Computed values

| formula | space group | case | method | result | measured |
|---|---|---|---|---|---|
| USiB | Pnma | - | r2SCAN | magnetic moment 0.00 μB per atom | - |
| nickel (Ni) | Fm-3m | - | PBE | bulk elastic modulus 199 GPa | bulk modulus 177.3 GPa (293 K, unmagnetised, soft) |
| Li4ZnIrO6 | C2 | - | r2SCAN | ρ<sub>calc</sub> 5.95 g cm⁻³; energy above the convex hull of competing phases 21 meV per atom; atomisation energy per atom 4.32 eV atom⁻¹ | - |
| MgZr<sub>2</sub>H<sub>6</sub> | P-3m1 | - | PBE | bulk elastic modulus 104 GPa | - |
| BaPb<sub>3</sub>Br<sub>4</sub>F<sub>4</sub> | P4mm | - | r2SCAN+rVV10 | ρ<sub>calc</sub> 7.07 g cm⁻³; energy above the convex hull of competing phases 11 meV per atom; atomisation energy per atom 4.02 eV atom⁻¹ | - |
| LaSm2Nb3O12 | I41/amd | - | r2SCAN | mean atomic volume 15.7 A^3/atom | - |
| CsLuHf<sub>2</sub>O<sub>6</sub> | Immm | gap: HSE06, wavelength: 589, thickness: 500 | r2SCAN+rVV10 with independent particles and HSE06's gap, at long wavelengths | zero-frequency IPA refractive index n(0) 1.81; static birefringence Δn (IPA) 0.087 | - |
| NaAlSbCl<sub>7</sub> | Cc | - | PBE | calculated smallest direct gap 4.16 eV | - |
| TlHg<sub>2</sub>InTe<sub>4</sub> | I-42m | - | PBE | calculated energy gap 0.00 eV | - |
| Li<sub>3</sub>Ag<sub>3</sub>Sb<sub>2</sub>S<sub>6</sub> | P1 | - | r2SCAN+rVV10 | mean atomic volume 20.7 A^3/atom | - |
| LuCuFeO4 | Cm | - | r2SCAN+U | calculated smallest direct gap 0.97 eV | - |
| WFe<sub>2</sub> | Fd-3m | - | PBE | mean atomic volume 12.3 A^3/atom | - |
| 1T-rhodium ditelluride | P-3m1 | - | r2SCAN+rVV10 | magnetic moment 0.00 μB per atom | - |
| ZrAsTe | P4/nmm | - | r2SCAN+rVV10 | mean atomic volume 22.3 A^3/atom | - |
| KOsMoBr<sub>6</sub> | P3m1 | - | r2SCAN | largest local moment 1.99 μ_B; volume magnetization μ<sub>0M</sub> 0.00 T; energy change from FM to the most stable non-FM ordering -101 meV per magnetic atom | - |
| lithium manganese oxide (LiMn<sub>2</sub>O<sub>4</sub>) | C2/m | - | r2SCAN+U | magnetic moment 1.00 μB per atom | - |